Within PBEsol on HSE06 geometries, a pair made of a lanthanum-for-zirconium substitution and a nitrogen-for-oxygen substitution in ZrSiO₄ (zirconium silicate) [I4₁/amd] (charge 0, spin 1, about Cs symmetry, nucleus: N with 1 Si at 1.79 Å, 1 Zr at 2.29 Å and 1 La at 2.67 Å, part of the defect and with the most spin) (remark: the ground state is unsure) is found to have an isotropic ¹⁴N hfcc of 17.6 MHz, a ¹⁴N anisotropic hyperfine constant b (A∥ = a + 2b) of -18.2 MHz, an e²Qq/h (¹⁴N) of -4.45 MHz and a ∫(ρ↑ − ρ↓) dV over the atom's Voronoi cell of 1.508 electrons.